DFT results

With transition-state theory on ωB97M-V//r2SCAN+rVV10, we obtain for the reaction CF3COOH → O2CCF3* + H* on amorphous Al2O3 with 7.2 OH per nm² (1.11 nm² cell, gas at 10 Pa) (remark: r2SCAN+rVV10 missed its lab check on sticking probabilities; one patch of a glass that a learned potential made; other bonds change too; the slab has a lower form; with estimated vibrations) a log10 of the rate constant of the reaction from the adsorbed state in s⁻¹ (250 °C) of 11.3.

With transition-state theory on ωB97M-V//r2SCAN+rVV10, we obtain for the reaction O-H* + Ru(EtCp)2 → O-Ru(EtCp)* + EtCpH (Ru(EtCp)2 = bis(ethylcyclopentadienyl)ruthenium) at a full inhibitor layer of butylphosphonic acid (bound by BuPO3H2 + OH* → PC4H10O3* + H2O; 0.7 per nm²) on methyl-functionalized amorphous SiO2 (model of SiOCH) with 2.8 Si-CH3/nm² and 1.4 OH/nm² (lateral cell area 1.45 nm², under 10 Pa of gas) (remark: not checked against measurements; one patch of a glass that a learned potential made; the slab may have a lower form; with estimated vibrations) a log10 of the rate constant of the reaction from the adsorbed state in s⁻¹ (250 °C) of -14.2.

With transition-state theory on rev-vdW-DF2//r2SCAN+rVV10, we obtain for the reaction [C4H11N]* + MoCl5 → [C4H11N]·MoCl5 at a full inhibitor layer of butylamine (bound by BuNH2 → C4H11N*; 1.7 per nm²) on a-Si3N4 with 4.3 NH2/nm² and 4.3 NH/nm² (lateral cell area 1.16 nm², under 10 Pa of gas) (remark: not checked against measurements; an unconfirmed saddle; its edge-sharing tetrahedra may be unusually reactive; one patch of a glass that a learned potential made; the slab has a lower form; with estimated vibrations) a log10 of the rate constant of the reaction from the adsorbed state in s⁻¹ (400 °C) of 4.1.

Calculations on the reaction AlMe2(OiPr) → AlMe(OiPr)* + Me* (AlMe2(OiPr) = isopropoxodimethylaluminium) at a full inhibitor layer of acetylacetone (enol) (bound by Hacac → C5H7O2* + ½ H2; 2.5 per nm²) on pristine Ru(0001) (lateral cell area 1.57 nm², under 10 Pa of gas) with transition-state theory on rev-vdW-DF2//r2SCAN+rVV10 (remark: not checked against measurements; the inhibitors move aside, over an unknown barrier; with estimated vibrations) yield a log10 of the rate constant of the reaction from the adsorbed state in s⁻¹ (250 °C) of 2.8.